crystal & case & theory & remark & net GPC (Rh, 200 °C) [atoms/nm²] \\
\hline
Rh(CH2CHCH2)(CO)2 + HI + H2 thermal ALD of Rh on an Rh(111) substrate, reactants dosed in the order listed & doses: 10 Pa for 2 s then 100 Pa for 10 s then 100 Pa for 10 s, with 5 s purges & a mean-field microkinetic model on r²SCAN+rVV10//rev-vdW-DF2 (worse than guessing on published processes) & this model missed its lab check; the model has no sink for the precursor's carbon, so any that stays limits growth; the slab's lower magnetic state isn't used; self-limited growth & 4.2 \\